Computed values

single Ru adatom on Ru(0001) with a 3:1 Ru:Mg mixed surface layer by r2SCAN+rVV10 (remark: this method missed its lab check on metal adatoms; the slab's magnetism may be an artefact; the added element's arrangement is assumed) => E<sub>ads</sub> (vs. isolated atom, negative = bound) -5.801 eV
gaseous Te(SiMe3)2, name: bis(trimethylsilyl)tellurium by binary-encounter-Bethe (BEB) theory on Hartree-Fock orbitals with an ωB97M-V threshold (remark: not checked against measurements) => peak electron-impact total ionization cross section (TICS) 29.3 Å², electron impact energy at maximum σ<sub>ion</sub> 66 eV
4H-silicon carbide, F–B complex (F<sub>C</sub>–B<sub>C</sub>), 4H polytype, charge 0, on the C site with 4 Si at 1.89 Å by r2SCAN meta-GGA (remark: such values missed their lab check; the frozen core may make Si's shifts 10 to 20% too large) => initial-state ΔBE(Si 2p) vs. defect-free crystal (single atom at r = 1.7 Å from defect center) -0.63 eV, ΔE<sub>B</sub>(Si 2p) relative to the perfect crystal (initial state, mean of 2 atoms 2.3 Å from the defect centre) -0.65 eV, ΔE<sub>B</sub>(Si 2p) relative to the perfect crystal (initial state, mean of 2 atoms 2.4 Å from the defect centre) 1.11 eV, initial-state ΔBE(Si 2p) vs. defect-free crystal (single atom at r = 2.9 Å from defect center) 0.12 eV, initial-state ΔBE(Si 2p) vs. defect-free crystal (single atom at r = 3.3 Å from defect center) -0.05 eV, initial-state ΔBE(Si 2p) vs. defect-free crystal (single atom at r = 3.5 Å from defect center) -0.59 eV
aqueous conversion of [Co(CN)(H2O)5]⁺ (octahedral, quartet, ligand bound by 1 C) to [Co(CN)(H2O)4]⁺ (trigonal bipyramidal, quartet, ligand bound by 1 C), balanced by liquid water; ligand, in any protonation state: cyanide by LC-ωPBE-D3(BJ)/SMD//B3LYP-D4 with no outer waters (remark: not checked against measurements) => standard Gibbs free energy change at 25 °C 10.4 kJ mol⁻¹
polar orthorhombic (Pca21) HfO2 with Ti on 6.25% of the cation sites, (111) film at -3% biaxial strain, one quasi-random Hf30Ti2O64 cell, single domain, axis 1 the long one and 3 along the polarization as counted from fluorite by r2SCAN+rVV10 (remark: not checked against measurements) => piezoelectric constant e<sub>33</sub> -2.05 C/m2, piezoelectric constant e<sub>31</sub> -1.23 C/m2, piezoelectric constant e<sub>32</sub> -1.77 C/m2, piezoelectric constant e<sub>15</sub> -0.16 C/m2, piezoelectric constant e<sub>24</sub> 0.79 C/m2
F-43m InP containing 6.1×10²⁰ cm⁻³ of Cd_In defects (3.12% of In sites), periodic array of neutral dopants, at the undoped r2SCAN+rVV10 lattice, no spin-orbit coupling by LAK on r2SCAN geometries (remark: not checked against measurements) => calculated undoped host band gap 1.599 eV
an isolated pair of neutral Li and Be atoms, lowest electronic state found, positive if the Be end is positive by scalar-relativistic r2SCAN => dipole at 0.25 Å internuclear separation -0.19 D, dipole at 0.3 Å internuclear separation -0.35 D, dipole at 0.35 Å internuclear separation -0.50 D, dipole at 0.4 Å internuclear separation -0.63 D, dipole at 0.45 Å internuclear separation -0.77 D, dipole at 0.5 Å internuclear separation -0.90 D
RhF<sub>6</sub>* + B* -> RhF<sub>5</sub>* + BF* on Rh (111) by r2SCAN+rVV10//rev-vdW-DF2 (remark: the same calculation in rev-vdW-DF2 missed its lab check; the energy of spin polarization is rev-vdW-DF2's; the slab's lower magnetic state isn't used) => activation energy E<sub>a</sub> (reference: reactants adsorbed separately) 0.47 eV
Cu2O (space group Pn-3m), La on Cu's site, in the growth that favours it most, with chemical potentials relative to the elements of -6.88 eV for La and 0 eV for Cu by r2SCAN with HSE06 band edges (remark: not converged with the cell's size; not checked against measurements) => defect formation energy of the +2 charge state for E<sub>F</sub> at the valence band edge 1.44 eV, defect formation energy E^f for a mid-gap Fermi level 3.47 eV
polar orthorhombic (Pca21) ZrO<sub>2</sub>, (111) film at -3% biaxial strain by r2SCAN+rVV10 => average Bader charge per Zr atom 2.68 e, average Bader charge per O atom -1.34 e
reaction Sc(CH3CH(CH2)CH3)I2* → Sc(CH3C(CH2)CH3)I2* + H* on Al/Sc-terminated Al3Sc(111) by optB88-vdW//rev-vdW-DF2 (remark: this method puts whole depositions too far uphill) => energy of reaction with all species adsorbed separately -0.01 eV
CH<sub>3</sub>C(O)<sub>2</sub>CHC(C)O* dissociation to CH<sub>3</sub>C(O)<sub>2</sub>CC(C)O* + H* at the (110) surface of molybdenum by r2SCAN+rVV10//rev-vdW-DF2 (remark: not checked against measurements) => energy of reaction with all species adsorbed separately 0.23 eV
amorphous Ga-Zn oxide (Ga:Zn = 2:1), Zn atom (neighbours O at 1.98, 1.99, 2.12, 2.12 and 2.27 Å; nearest metal Zn at 2.85 Å; 2.8 Å from the defect) at interstitial H (charge 0; as H on metal; nearest metals Zn at 1.7 Å, Ga at 1.9 Å, Ga at 2.6 Å, Zn at 2.8 Å and Ga at 3.4 Å) by LAK on r2SCAN geometries (remark: a learned potential made the glass; the structure isn't a minimum in HSE06; the isotropic part lacks core polarization; this form is never the stable one in HSE06) => ⁶⁷Zn isotropic hf coupling -6.2 MHz, principal ⁶⁷Zn HFCC (smallest in magnitude) -6.0 MHz, principal ⁶⁷Zn hyperfine coupling constant of intermediate magnitude -6.2 MHz, largest-magnitude principal value of the ⁶⁷Zn hyperfine tensor -6.5 MHz
amorphous SiO2 with 4.1 OH per nm², reaction O-[C3H9Si]* + MoO2Cl2 → O-MoO2Cl* + [C3H9Si]Cl at a full inhibitor layer of hexamethyldisilazane (bound by SiMe3(NHSiMe3) + H* → SiC3H9* + SiC3H11N; 2.8 per nm²), less one molecule per cell,, 1.45 nm² cell by optB88-vdW//r2SCAN+rVV10 (remark: not checked against measurements; one patch of a glass that a learned potential made; the slab has a lower form) => ΔE‡ relative to the separated reactants 0.89 eV, activation barrier relative to the adsorbed state 1.56 eV, final-state energy with products adsorbed, relative to reactants at infinite separation -0.42 eV, energy of the separated products relative to the separated reactants 0.44 eV
a-InGaZnO<sub>4</sub> obtained at a quenching rate of 270 K ps⁻¹, O atom (bonded to 1 In and 2 Zn; 2.55 Å from the defect) at an O vacancy holding one H (charge -1; as H on metal; the missing O was bonded to 1 In, 1 Ga and 2 Zn; nearest metals Zn at 1.7 Å, Zn at 1.8 Å, Ga at 1.8 Å, In at 2.6 Å and Zn at 3.3 Å) by r2SCAN meta-GGA (remark: such values missed their lab check; a learned potential made the glass; it may ionize in a larger cell; metals trap two of the electrons, and in HSE06 such forms are almost never as stable as charge +1) => C_Q (e²qQ/h) of ¹⁷O 3.29 MHz, electric field gradient asymmetry parameter 0.75
amorphous InGaO_x (In/Ga = 3/1), O atom (bonded to 2 In and 2 Ga; 3.39 Å from the defect) at interstitial H (charge +1; as a hydroxyl; nearest metals In at 2.5 Å, In at 2.7 Å, In at 2.7 Å, Ga at 2.8 Å and Ga at 2.9 Å) by r2SCAN meta-GGA (remark: not checked against measurements; a learned potential made the glass; includes a lasting rearrangement of the glass; without the cell's charged background, about 0.2 eV higher per unit of positive charge; with the core hole its sign may differ) => initial-state chemical shift of the O 1s binding energy from its mean in the defect-free film 0.47 eV, initial-state O 1s core-level binding energy shift relative to the same atom in the defect-free structure 0.05 eV
gas-phase dissociative ionization e⁻ + Mo(EtCp)(CO)(NO) → Mo(CO)(NO)⁺ + EtCp + 2 e⁻ by PBE0-D3(BJ)//ωB97X-D3(BJ) (remark: not checked against measurements; the double hybrid and the other functionals disagree) => reaction threshold energy from thermochemistry at 0 K 11.58 eV
OH/NH-covered β-Si<sub>3</sub>N<sub>4</sub>(0001), with 6.0 OH nm⁻² and 6.0 NH nm⁻², reaction Ru(tmm)(CO)3 → Ru(tmm)(CO)2* + CO (Ru(tmm)(CO)3 = tricarbonyl(trimethylenemethane)ruthenium), 1.50 nm² cell by r2SCAN+rVV10 (remark: the slab has a lower form) => Bader partial charge on the reacting O atom in the transition-state structure -1.48 e, Bader partial charge on the reacting Ru atom in the transition-state structure 0.89 e, Bader partial charge on the reacting C atom in the transition-state structure 1.10 e
cubic C (carbon) (space group Fd-3m), in shear on (110) along [1-10], other stresses relaxed by r2SCAN meta-GGA => C–C distance for the most elongated C–C neighbor pair under 17.5% shear strain 1.563 Å, C–C distance for the most elongated C–C neighbor pair under 21% shear strain 1.573 Å, C–C distance for the most elongated C–C neighbor pair under 24.5% shear strain 1.585 Å, C–C distance for the most elongated C–C neighbor pair under 28% shear strain 1.600 Å, C–C distance for the most elongated C–C neighbor pair under 31.5% shear strain 1.617 Å, C–C distance for the most elongated C–C neighbor pair under 35% shear strain 1.636 Å
gas-phase DI process e⁻ + AlH<sub>2</sub>(NH<sub>3</sub>) → 2e⁻ + AlH<sub>2</sub>⁺ + NH<sub>3</sub> by PBE0-D3(BJ)//ωB97X-D3(BJ) (remark: not checked against measurements) => reaction threshold energy from thermochemistry at 0 K 8.23 eV
(001)-oriented monoclinic HfO<sub>2</sub> between (001)-oriented TaN electrodes, model's 14 Ta atoms bonded to six N and one Ta in the electrode in a stack by PBEsol on r2SCAN geometries (remark: atoms' shifts narrowly missed their lab check; one small model of the interface; the stack has a lower, rebuilt form) => mean initial-state Ta 4f CLS relative to the average BE in the electrode interior -0.02 eV, lowest Ta 4f binding energy shift in the initial-state approximation, relative to the average binding energy in the electrode interior -0.41 eV, maximum Ta 4f initial-state CLS with respect to the average line position in the electrode interior 0.22 eV
tetragonal Al<sub>3</sub>Ta (tantalum trialuminide) (space group I4/mmm), 0.2 at.% excess Ta, D022 structure by r2SCAN + transition-state theory with r2SCAN vibrations (remark: this method missed its lab check on diffusion in compounds; a lower path may exist) => activation energy for net-transport (non-tracer) diffusion of Al along the c axis at 300 °C 2.70 eV, log10 of the mass-transport (non-tracer) diffusion coefficient of Al along the c axis in cm²/s at 100 °C -38.4, log10 of the mass-transport (non-tracer) diffusion coefficient of Al along the c axis in cm²/s at 300 °C -25.6, log10 of the mass-transport (non-tracer) diffusion coefficient of Al along the c axis in cm²/s at 400 °C -22.1, pre-exponential factor of the net-transport (non-tracer) diffusion coefficient of Al along the c axis 0.01 cm²/s, ΔV* for Al diffusion ∥ c (net transport, not tracer) 0.94 atomic volumes
orthorhombic Pt<sub>3</sub>Sb<sub>2</sub> (space group Ibam), r2SCAN structure, axes c < a < b by LAK + Boltzmann transport with a constant relaxation time (remark: the same calculation in r2SCAN missed its lab check on Hall coefficients for a constant mean free path; the mean Hall coefficient's sign depends on the scattering that is assumed) => initial slope dρ_H/dB of the ordinary Hall resistivity for B ∥ a at 295 K (negative if electron-like) 2.65 ×10⁻¹⁰ m³/C, ordinary Hall effect (OHE) coefficient in a weak b-axis magnetic field at 295 K (negative for electrons) 2.08 ×10⁻¹⁰ m³/C, R<sub>H</sub> (ordinary, B → 0, B ∥ c, T = 295 K, negative if electron-like) 1.25 ×10⁻¹⁰ m³/C, orientationally averaged weak-field ordinary Hall coefficient at 295 K 1.99 ×10⁻¹⁰ m³/C
amorphous In-Ga-Zn oxide (In:Ga:Zn = 1:3:6), Ga atom (bonded to 4 O; to 5 O without the defect; 3.63 Å from the defect) at an O vacancy holding two H (charge 0; as two H on metals; the missing O was bonded to 1 Ga and 3 Zn; nearest metals Zn at 2.0 Å, Zn at 2.1 Å, Ga at 2.6 Å, Zn at 2.8 Å and Zn at 3.3 Å) by r2SCAN meta-GGA (remark: such values missed their lab check; a learned potential made the glass; the sign means little, as η is near 1) => ⁷¹Ga quadrupole coupling C_Q (eQV_zz/h) 9.8 MHz, electric field gradient asymmetry parameter 0.92